Calculated properties

Task: estimate the r2SCAN result for the (10-10) surface plane of hexagonal Laves phase ZrV2 (slab thickness = 8.9 Å).
Answer: workfunction 3.58 eV